Computed values

Formula & Space group & System & Method & Remark & Result \\
\hline
monoclinic Bi2Sb2SeTe5 & P2/m, monoclinic & - & rev-vdW-DF2 & - & reflectance at 589 nm 73.96 %; refractive index at 589 nm 4.319; refractive index at 193 nm 1.659; extinction coefficient at 193 nm 1.263 \\
orthorhombic scandium aluminum tantalum oxide ScAlTa2O8 & Cmmm, orthorhombic & - & MACE-MPA-0 (machine-learned potential) & without LO-TO splitting & top optical phonon 784 cm⁻¹ \\
monoclinic Ba3Sc2Bi4 intermetallic & C2/m, monoclinic & Sc(Bi)^× (3-fold site), 27-site supercell & N12 & doubtful: the moment doesn't fit the electron count, so bands are partly filled on this k-mesh & net spin moment of the cell 2.193 μB; largest spin moment on one atom 0.445 μB \\
W3Cr & Fm-3m & (110) surface, 8.7 Å film & SCAN+rVV10 & - & work function 4.96 eV \\
tetragonal scandium titanium arsenide Sc2TiAs3 & I4/mmm, tetragonal & - & HSE06 & doubtful: it includes the strain energy of another functional's geometry & energy of formation -1.36 eV per atom \\
triclinic CN2Tl2 & P-1, triclinic & V(Tl)^× (site 2 of 3), 30-site supercell & HSE06 & - & calculated widest gap near the Fermi level 2.392 eV; calculated gap between filled and empty levels 0.000 eV \\
monoclinic SrRhBi intermetallic & P2_1/m, monoclinic & (010) surface plane, 6.8 Å thin film & r2SCAN & - & work function 3.35 eV \\
monoclinic indium gallium aluminum antimonide In2GaAl3Sb6 & Pm, monoclinic & Ga(In)^× (site 1 of 2), 24-atom supercell, referenced to the pure elements & r2SCAN & - & defect formation energy 0.05 eV \\